Q: What does r2SCAN give for wurtzite GaN?
A: The calculated max. energy gap near E_F is 2.093 eV and the calculated energy gap between occupied and unoccupied states is 2.093 eV.
Experiment gives it a band gap of 3.4 eV (2H).

Task: estimate the PBE result for monoclinic Ga4Al3As7 (Cm).
Answer: calculated max. energy gap near E_F 0.815 eV and calculated energy gap between occupied and unoccupied states 0.815 eV